Computed values

PET-MAD-S 1.6+D3(BJ) (machine-learned potential) predicts that Pb₂CsFrF₆ [Fm-3m] (remark: doubtful: the cell and its end members may not have kept one structure) has a mixing energy relative to FrPbF₃ and CsPbF₃ in the Pm-3m structure of -4.453 meV/atom.